First-principles data

RhH(PF<sub>3</sub>)<sub>4</sub>* → RhH(PF<sub>3</sub>)<sub>3</sub>* + PF<sub>3</sub>* on NH-precovered Rh(111) (5.7 NH/nm²), surface cell area 1.57 nm²; RPBE//rev-vdW-DF2 (remark: any barrier to entering the layer is left out); E<sub>TS</sub> relative to the gas-phase reactant 2.13 eV
otherwise H-covered Si(001)-2×1, band of the rock of CH3 bonded to Si (2 modes per cell) at the reacting site after the step SiH3CH3(g) → SiH3* + CH3* (at the two atoms of one dimer (bare Si and bare Ge)), 2.4 nm² cell; r²SCAN+rVV10 (remark: not checked against measurements; the product may have lower forms); out-of-plane IR intensity per cell 0.2 km/mol
alpha-quartz germania, pair made of a P substitutional on Ge and a Hf substitutional on Ge, charge 0, spin 1/2, about C1 symmetry, nucleus: O with 2 Ge at 1.73 to 1.77 Å, 1.77 Å from the atom with the most spin; r²SCAN on HSE06 geometries (remark: this charge is never the stable one; in a test radical the isotropic part was over 25% off the all-electron value); isotropic hyperfine parameter a for ¹⁷O -107 MHz; uniaxial hyperfine constant b of the oxygen-17 nucleus (A∥ = a + 2b) -12.6 MHz
interstitial H in amorphous In-Zn oxide (In:Zn = 2:1), 168-atom sample no. 4, Fermi level at the conduction band minimum, against ½H2; HISS (remark: a learned potential made the glass; the activation energy is too high, to judge by measurements); ΔE<sub>f</sub>(min) + ΔE<sub>m</sub>(long-range) for charge state +1 -0.09 eV
2-atom Sn cluster on Ru(0001) covered by a full monolayer of H in fcc hollow sites, most stable horizontal arrangement; r²SCAN+rVV10; minimum intra-cluster Sn-Sn bond length 3.05 Å; minimum distance to surface Ru atoms 2.69 Å; Q<sub>Bader</sub> of the cluster 0.89 e; m<sub>s</sub> of the cluster (Hirshfeld, net) 0.0 Bohr magnetons; cluster/support interaction energy with the isolated cluster kept at its adsorbed geometry (positive for attraction) 4.98 eV
rutile TiO2 [P42/mnm], Al on Ti's site next to a vacancy of O, charge +1, atom: Al with 5 O at 1.77 to 1.88 Å, part of the defect; DFT-r2SCAN; ground-state q<sub>Bader</sub>(Al) 2.50 e
ditantalum silicide [I4/mcm, No. 140], added Ta atom, having replaced one Si by kick-out, that Si pushed off its site; r²SCAN + dilute-defect thermodynamics (remark: not checked against measurements); effective defect formation energy in the stoichiometric compound at low temperature 7.75 eV
H-covered Ge(110) surface, apart from the reacting sites, reaction I* + H* → HI(g) (recombinative desorption) at two top atoms that face each other across a trough (Ge-I and Sn-H), 1.36 nm² surface cell; HSE06-D3(BJ)//r²SCAN+rVV10 (remark: r2SCAN+rVV10 missed its lab check on barriers; no saddle was found); activation energy 2.52 eV
polar orthorhombic (Pca21) Hf0.5Zr0.5O2 with Ba on 6.25% of the cation sites and Ta on 12.5% of the cation sites, stress-free, one quasi-random Hf13Zr13Ta4Ba2O64 cell, uniform polarization reversal through the tetragonal structure; DFT (LDA) (remark: not checked against measurements); polarization switching barrier 40.9 meV per formula unit; energy difference between the reversed and initial states at fixed dopant positions -14.2 meV per formula unit; spontaneous polarisation along c, taken as half the switched charge 56.6 μC cm⁻²
ZrO<sub>2</sub>(-111) (monoclinic, hydroxylated, bridging OH at 4.5 nm⁻²), surface O atom (bonded to H and 2 Zr, and to Si of the adsorbate; 0.2 Å above the adsorbate-free surface's top heavy atom) beside intact adsorbed trisilylamine, adsorption density 0.75 nm⁻²; r²SCAN ΔSCF on r²SCAN+rVV10 geometries (remark: its lab check passed, but had no case like this); binding energy E<sub>b</sub> of the oxygen 1s level with respect to the vacuum level of the surface without adsorbates (calibrated to one measured line) 536.80 eV; O 1s binding energy shift relative to the substrate peak 2.14 eV; initial-state contribution to the O 1s core-level shift relative to the substrate peak 0.99 eV; final-state component of the O 1s CLS (referenced to the substrate line) 1.15 eV
ZrN [Fm-3m], under a constant hydrostatic pressure of 8 GPa, in shear on (110) along [1-10], other stresses relaxed, stress and strain counted from the hydrostatic state; DFT-PBEsol (remark: past the first instability in r2SCAN); τ<sub>true</sub> at shear strain γ = 14% 31.0 GPa; τ<sub>true</sub> at shear strain γ = 17.5% 33.0 GPa; τ<sub>true</sub> at shear strain γ = 21% 33.3 GPa; τ<sub>true</sub> at shear strain γ = 24.5% 32.3 GPa
gas-phase abstraction Cu(hfac)(vtms) + CH3 → Cu(Si(CH2)(CH3)2(CHCH2))(hfac) + CH4, hfac: hexafluoroacetylacetonate, vtms: vinyltrimethylsilane, SiC5H12; ωB97M-V//ωB97X-D3(BJ) (remark: this method missed its lab check on transition metals' reaction enthalpies); 298 K reaction enthalpy -14.7 kJ/mol; Δ<sub>r</sub>G(100 °C, 1 bar) -13.7 kJ/mol; Δ<sub>r</sub>G(200 °C, 1 bar) -13.3 kJ/mol; Δ<sub>r</sub>G(300 °C, 1 bar) -12.7 kJ/mol; Δ<sub>r</sub>G(400 °C, 1 bar) -12.0 kJ/mol